First-principles data

[DFT (r2SCAN)] Mg4IrCu (I422): width of the energy range where the principal components of Re ε differ in sign = 0.00 eV
[DFT (r2SCAN)] BaEu2PtO5 (P-4b2): width of the energy range where the principal components of Re ε differ in sign = 0.00 eV
[DFT (r2SCAN)] ScNi2Sb2 (P4/nmm): width of the energy range where the principal components of Re ε differ in sign = 0.00 eV
[DFT (r2SCAN)] Y3Mg3RhCuAu (P-6): width of the energy range where the principal components of Re ε differ in sign = 0.00 eV
[DFT (r2SCAN)] MnCo5 (P-62m): width of the energy range where the principal components of Re ε differ in sign = 0.00 eV
[DFT (r2SCAN)] Nb5W2 (I4/mmm): width of the energy range where the principal components of Re ε differ in sign = 0.00 eV
[DFT (r2SCAN)] Ta8Nb (I4/mmm): width of the energy range where the principal components of Re ε differ in sign = 0.00 eV
[DFT (r2SCAN)] Y4AgSe3 (Cmmm): width of the energy range where the principal components of Re ε differ in sign = 0.00 eV
[DFT (r2SCAN)] MnFe4SiB2 (I4/mcm): width of the energy range where the principal components of Re ε differ in sign = 0.00 eV
[DFT (r2SCAN)] EuNi2Ge2 (I4/mmm): width of the energy range where the principal components of Re ε differ in sign = 0.00 eV
[DFT (r2SCAN)] Pt5InSb (P4/mmm): width of the energy range where the principal components of Re ε differ in sign = 0.00 eV